O vacancy near the interface of a SiO2 layer on the polar faces of GaN, 1.1 Å into the amorphous SiO2 from interface 2, the N face, (000-1), of GaN against SiO2, total charge 0, reaction: Si-Si + a free H atom → Si• + H-Si, or a bridge of H by r2SCAN+rVV10 (remark: one path at one site in one model; not checked against measurements) -> E_init relative to the isolated neutral site and a free H atom -0.15 eV, energy of the TS with respect to the neutral site alone and an isolated hydrogen atom 0.32 eV, final-state energy relative to the neutral site and a free H atom -1.33 eV
O vacancy near the interface of a SiO2 layer on the polar faces of Al0.25Ga0.75N, 5.9 Å into the amorphous SiO2 from interface 1, the metal face, (0001), of Al0.25Ga0.75N against SiO2, total charge 0, reaction: among the atoms of Si-Si + a free H atom, a step that forms Si-H by LC-ωPBE (remark: one path at one site in one model; the start was held apart, and is no minimum; not checked against measurements) -> E_init relative to the isolated neutral site and a free H atom 0.12 eV